DFT results

[PET-MAD-S 1.6 (machine-learned potential)] Mo2RhCu (Pmmm): volume = 14.0 Å³ per atom